First-principles data

crystal & space group & system & method & remark & result \\
\hline
antipolar HfO₂ (orthorhombic, Pbca, No. 61) with cation-site occupancies of 3.12% La and 3.12% Y and a compensating O-site vacancy fraction of 1.56% & - & zero stress, one Hf₃₀LaYO₆₃ special quasirandom structure (SQS) & PBEsol & not checked against measurements & energy relative to the polar orthorhombic Pca2_1 phase -14.8 meV per formula unit \\
Ta_3 cluster on 1L-WS₂ & - & lowest-lying isomer found, unreacted with the support & rev-vdW-DF2 & the same calculation in r2SCAN+rVV10 missed its lab check; the intact adatom is only metastable; rests on an intact structure that is metastable against reacting with the surface & energy gain per atom on clustering of isolated adatoms (positive if clustering is favorable) 2.54 eV \\
bixbyite In₂O₃ & - & In vacancy defect paired with Ga at the In position, In sites: CN = 6 to O, d_avg = 2.19 Å, and CN = 6 to O, d_avg = 2.19 Å, M = 1 μB (q = -2), 0 μB (q = -3), metastable at q = -3 & HISS & one charge is never the lowest (negative U); this method missed its lab check & charge-state transition level (-2/-3) referenced to the VBM 2.68 eV; charge-state transition level (-2/-3) under the CBM 0.87 eV \\
amorphous In-Ga-Zn oxide (In:Ga:Zn = 1:1:2) & - & O atom (bonded to 1 Ga and 2 Zn; 3.73 Å from the defect) at interstitial H (charge +1; as a hydroxyl; nearest metals Ga at 2.4 Å, Zn at 2.5 Å, Ga at 2.7 Å, Zn at 2.8 Å and In at 2.9 Å) & r2SCAN & such values missed their lab check; a learned potential made the glass & ¹⁷O C_Q 4.70 MHz; EFG asymmetry parameter η 0.44 \\
Sr-Mo co-doped m-HfO₂ (P21/c), 6.25 cat% Sr and 6.25 cat% Mo & - & zero stress, one Hf₂₈Sr₂Mo₂O₆₄ special quasirandom structure (SQS) & HSE06 & - & mean static relative permittivity at constant strain 20.9; lowest principal static dielectric constant at constant strain 16.2; intermediate principal static dielectric constant at constant strain 22.0; largest principal static εr at constant strain 24.4 \\
bare α-Al2O3(0001) & - & F atom (in F3S; bonded to S; F-S 1.56 Å; one of 2 alike) of reacted SF4 (split into F3S (on O) and F (on Al)), coverage 0.73 per nm² & PBEsol ΔSCF on r²SCAN+rVV10 geometries & its lab check passed, but had no case like this; other products may be lower; less sure, as electrons probably drifted into a level that the hole pulls down & F 1s core-level binding energy (CLBE, from the surface's pre-adsorption vacuum level, aligned to one measured peak) 692.89 eV \\
TiB₂ & P6/mmm & Pt at the Ti position & optB86b-vdW on r²SCAN geometries & not checked against measurements; may not be converged with the cell's size & dissolution energy of Pt with elemental bulk Pt and Ti as reference states 5.88 eV \\
SiO₂(101) surface (α-cristobalite) bearing 4.9 OH/nm² as single silanols & - & reaction O-Ni(iPr-amd)* + H2O + H2O → O-Ni(OH)* + HiPr-amd + H2O (co-reactant's ligand exchange; following O-H* + Ni(iPr-amd)2 → O-Ni(iPr-amd)* + HiPr-amd; the grafted Ni is bonded to one O and one OH of the surface; iPr-amd = N,N'-diisopropylacetamidinato), surface cell area 1.63 nm² & r²SCAN+rVV10 & the reference surface isn't in its lowest form; the reference surface relaxed to a lower form & Bader charge of the reacting Ni atom at the transition state 1.28 e \\
amorphous HfAl2O5 & - & reaction Hf-O + NH3 → Hf-NH2 + H-O of one molecule with one Hf-O bond, mean over 2 typical bonds & r²SCAN on r²SCAN+rVV10 geometries & barely checked against measurements; a learned potential made the glass; probably about 0.2 eV too low, to judge by coupled cluster on molecules; the search is unsure in glasses with a metal; the molecule may have easier ways to react; at some sites the attacked bond doesn't fully break & barrier height ΔE‡ relative to the infinitely separated molecule and glass 2.74 eV \\
rearranged bare (0001)-oriented beta-Si₃N₄ surface after adsorbing 9.3 × 10¹⁴ Cl atoms/cm² & - & reaction 1/2 Cl2(g) → Cl(surface), surface unit cell of 1.50 nm² & RPBE//r²SCAN+rVV10 & not checked against measurements; a rebuilt layer, which a real surface needn't reach; its edge-sharing tetrahedra may be unusually reactive & mean reaction energy between zero coverage and this coverage -1.23 eV; interval-averaged reaction energy (coverage from 5.3/nm² to the current coverage) -0.47 eV \\
rutile SnO₂ & - & Os at the Sn position, charge +1, spin 3/2, about D2h symmetry, nucleus: O with 1 Os at 1.98 Å and 2 Sn at 2.12 Å, 1.98 Å from the atom with the most spin, mean of 2 alike & PBEsol on HSE06 geometries & - & ¹⁷O isotropic hyperfine coupling constant -0.24 MHz; axial component of the ¹⁷O hyperfine tensor, (A∥ − A_iso)/2 -4.13 MHz; eQV_zz/h at the ¹⁷O nucleus 6.05 MHz; atomic spin population (Voronoi partitioning) 0.126 electrons \\
HfZrO₄ & Pc & native O interstitial paired with Si at the Hf position, polar orthorhombic phase, Hf and Zr in alternate (001) planes, charge +1, spin 1/2, about C1 symmetry, nucleus: Si with 6 O at 1.73 to 1.88 Å, part of the defect, 1.83 Å from the atom with the most spin & HSE06 & this charge is never the stable one; the isotropic part lacks core polarization & eigenvalue of A(²⁹Si) closest to zero 14.4 MHz; intermediate-magnitude principal value of the ²⁹Si hyperfine tensor 16.0 MHz; largest-magnitude principal component of A(²⁹Si) 16.4 MHz \\